| Formula | Space group | System | Method | Result |
|---|---|---|---|---|
| MnCo₂Al | #123 | neutral Co vacancy, 32-site supercell | r2SCAN | D(E) averaged from about 0.4 eV below to about 0.4 eV above EF 0.616 states/eV per atom; spin polarization near EF 10.94 %; M_tot per cell 35.8 μ_B; largest on-site spin moment 3.291 μ_B |
| BaCu₂O₃ | #65 | - | HISS | D(E) averaged from about 0.4 eV below to about 0.4 eV above EF 0.231 states/eV per atom |
| Ti₂InN MAX phase | - | Ta substitutional on Ti, 1 in every 16 substituted | AM05 | D(E) averaged from about 0.4 eV below to about 0.4 eV above EF 0.524 states/eV per atom |
| Hf₂ZrTaS₈ | #8 | N substitutional on S (site 6 of 8), 1 in every 16 substituted | r2SCAN+rVV10 | D(E) averaged from about 0.4 eV below to about 0.4 eV above EF 0.199 states/eV per atom |
| Nb₃In | #223 | Ta substitutional on In, 1 in every 8 substituted | r2SCAN | D(E) averaged from about 0.4 eV below to about 0.4 eV above EF 1.118 states/eV per atom |
| Nb₃WV₂C₆ | #6 | neutral Nb vacancy (site 3 of 3), 24-site supercell | r2SCAN+SOC | D(E) averaged from about 0.4 eV below to about 0.4 eV above EF 0.366 states/eV per atom |
| Y3IrRhPtZn3 | P3 | - | r2SCAN+SOC | D(E) averaged from about 0.4 eV below to about 0.4 eV above EF 0.530 states/eV per atom |
| Ag₅Al₇ | #10 | - | LAK | D(E) averaged from about 0.4 eV below to about 0.4 eV above EF 0.324 states/eV per atom |
| SrGe₂P₂ | #166 | C substitutional on P, 1 in every 14 substituted | HSE06 | D(E) averaged from about 0.4 eV below to about 0.4 eV above EF 0.083 states/eV per atom |
| Sc4PAsBi2 | P2/m | neutral Sc vacancy (next to 2 As, 3 Bi and 1 P), 32-atom cell | HSE06 | D(E) averaged from about 0.4 eV below to about 0.4 eV above EF 0.239 states/eV per atom |
| HfZrNb₃MoN₆ | #38 | - | HSE06 | D(E) averaged from about 0.4 eV below to about 0.4 eV above EF 0.263 states/eV per atom |
| Ru₆NiAl₇ | #148 | - | HSE03 | D(E) averaged from about 0.4 eV below to about 0.4 eV above EF 0.410 states/eV per atom |
| Li₂ZnSi | #164 | Ga substitutional on Zn, 1 in every 18 substituted | PBEsol | D(E) averaged from about 0.4 eV below to about 0.4 eV above EF 0.087 states/eV per atom |
| Co₂AuSn | #47 | neutral antisite Sn on the Au sublattice, biaxially strained by +1% in the (100) plane (tetragonal {110}), cell of 32 atoms | r2SCAN | D(E) averaged from about 0.4 eV below to about 0.4 eV above EF 0.816 states/eV per atom; spin polarization near EF -51.41 %; M_tot per cell 19.83 μ_B; largest on-site spin moment 1.496 μ_B |
| W₂Rh₃Co₃ | #187 | neutral antisite W on the Rh sublattice, 24-site supercell | HSE06 | D(E) averaged from about 0.4 eV below to about 0.4 eV above EF 0.374 states/eV per atom; spin polarization near EF 1.34 %; M_tot per cell 14.24 μ_B; largest on-site spin moment 2.022 μ_B |
| Pd₂AuZn₃ | #123 | Ag substitutional on Pd, 25% Ag doping | HSE06 | D(E) averaged from about 0.4 eV below to about 0.4 eV above EF 0.262 states/eV per atom |
| RuSn₂ | #140 | - | HISS | D(E) averaged from about 0.4 eV below to about 0.4 eV above EF 0.416 states/eV per atom |
| Ba₂MgZn₃Ga₄ | #21 | Co substitutional on Zn (5-fold site), 1 in every 9 substituted | PBEsol | D(E) averaged from about 0.4 eV below to about 0.4 eV above EF 0.601 states/eV per atom |
| Nb₇ReRh₈ | #139 | middle pair | MS0 | D(E) averaged from about 0.4 eV below to about 0.4 eV above EF 0.709 states/eV per atom |
| Cu₅Sn | #216 | - | r2SCAN+D3(BJ)-ATM | D(E) averaged from about 0.4 eV below to about 0.4 eV above EF 0.371 states/eV per atom |
| UReB3 | P63/mmc | Zr substituting for U, 1 in 12 | PBEsol | D(E) averaged from about 0.4 eV below to about 0.4 eV above EF 0.663 states/eV per atom |
| MnCo3Ga2 | P-3m1 | neutral Co vacancy (next to 5 Ga and 3 Mn), 36-atom cell | r2SCAN | D(E) averaged from about 0.4 eV below to about 0.4 eV above EF 0.635 states/eV per atom; spin polarization near EF 1.50 %; M_tot per cell 31.34 μ_B; largest on-site spin moment 3.417 μ_B |
| AuAg₆In₂ | #12 | - | r2SCAN | D(E) averaged from about 0.4 eV below to about 0.4 eV above EF 0.261 states/eV per atom |
| Au₂Sn₂Sb | #36 | - | r2SCAN | D(E) averaged from about 0.4 eV below to about 0.4 eV above EF 0.380 states/eV per atom |
| MoAl₅ | #167 | Bi substitutional on Al (next to 10 Al and 2 Mo), 2.5% Bi doping | LDA | D(E) averaged from about 0.4 eV below to about 0.4 eV above EF 0.317 states/eV per atom |
| Ti10Ga6N | P-31m | Al substituting for Ga, 16.7% Al | vdW-DF3-opt2 | D(E) averaged from about 0.4 eV below to about 0.4 eV above EF 0.953 states/eV per atom |
| Ni₃Ge₂ | #13 | - | PBEsol | D(E) averaged from about 0.4 eV below to about 0.4 eV above EF 0.497 states/eV per atom |
| WC-type niobium nitride | - | Fe substitutional on Nb, 1 in every 18 substituted | HSE06 | D(E) averaged from about 0.4 eV below to about 0.4 eV above EF 0.073 states/eV per atom; spin polarization near EF 35.09 %; M_tot per cell 2.917 μ_B; largest on-site spin moment 3.340 μ_B |
| Ba3SrAg | Pm-3m | Pd substituting for Ag, 14.3% Pd | TM | D(E) averaged from about 0.4 eV below to about 0.4 eV above EF 1.284 states/eV per atom |
| Zr8Ni3Au | C222 | - | HSE03 | D(E) averaged from about 0.4 eV below to about 0.4 eV above EF 0.926 states/eV per atom |
| Mg₄In₃Ga₂ | #12 | neutral antisite In on the Mg sublattice (next to 1 Ga, 7 In and 4 Mg), 36-site supercell | r2SCAN+SOC | D(E) averaged from about 0.4 eV below to about 0.4 eV above EF 0.356 states/eV per atom |
| Mg₂TaPt₃ | #123 | - | r2SCAN+SOC | D(E) averaged from about 0.4 eV below to about 0.4 eV above EF 0.415 states/eV per atom |